Simulation summary

crystal  space group  system  theory  remark  result  experiment
RbK2ReO4  I-4, No. 82  -  DFT-LDA  doubtful: it includes the strain energy of another functional's geometry  heat of formation -1.9 eV per atom  -
CoP2O6  P-31m, No. 162  -  r2SCAN+rVV10  not the ground state  maximum atom-resolved spin moment 2.691 Bohr magnetons  -
Sr2SbBr  I41/amd, No. 141  -  DFT-LDA  doubtful  me* 0.34 m0  -
Sn2P2Te5  P-3m1, No. 164  -  DFT-LDA  -  minimum optical phonon frequency ω_min at the Γ point (imaginary modes negative) -45.33 cm⁻¹  -
Sc4Zr2Cr2ON  I4/mmm, No. 139  -  HSE06 hybrid DFT  doubtful  minimum optical phonon frequency ω_min at the Γ point (imaginary modes negative) -68.71 cm⁻¹  -
ZnTe  F-43m  +3% shear strain between [001] and [110]  DFT (PBEsol)  doubtful  relative permittivity εr (electronic contribution, averaged over directions) 9.121; polarization-averaged long-wavelength refractive index 3.020  unstrained ZnTe (cubic, point group -43m, F-43m): refractive index 3.01 (single crystal, at 616 nm); unstrained ZnTe (zincblende, F-43m): electronic permittivity 7.3
CaMgZn2In  I-4m2, No. 119  -  HSE03  -  average volume per atom 23 Å^3/atom  -
NbVRh2Pt2Zn2  C222, No. 21  -  r2SCAN meta-GGA  -  average volume per atom 14 Å^3/atom  -
LiScC  F-43m, No. 216  uniaxial ε_[111] = +2%, ε⊥ = 0  PBE0  -  computed bandgap energy 2.3 eV  -
UCdNAs  R-3m, No. 166  -  PET-OMat-S (machine-learned potential)  -  C11 145.8 GPa; C12 63.86 GPa; C13 55.63 GPa; C33 96.28 GPa; C44 -131.7 GPa  -
Ag2Ga2STe3  C2  at 3 GPa  HSE06 hybrid DFT  -  computed bandgap energy 1.6 eV  -
BaCa3Pd  I4mm  -  r2SCAN meta-GGA  -  average volume per atom 40 Å^3/atom  -
BaSrSe2O6  R-3, No. 148  under uniaxial strain of +0.5% in the [1-100] direction  DFT (PBEsol)  -  static dielectric constant ε0 11  -
Au5Al3  Cmmm, No. 65  -  DFT (PBEsol)  -  minimum optical phonon frequency ω_min at the Γ point (imaginary modes negative) -38.94 cm⁻¹  -
HfTiSi  P4/nmm, No. 129  under uniaxial strain of +0.8% in the [110] direction  HSE06 hybrid DFT  without LO-TO splitting  highest Γ-point phonon frequency 365 cm⁻¹  -
TaRuBi  F-43m, No. 216  -  PET-OMat-S (machine-learned potential)  -  minimum optical phonon frequency ω_min at the Γ point (imaginary modes negative) 126.7 cm⁻¹; average lattice thermal conductivity at 300 K 8.919 W/(m K); direction-averaged lattice contribution to the thermal conductivity at 300 K with every element isotopically pure 8.980 W/(m K)  -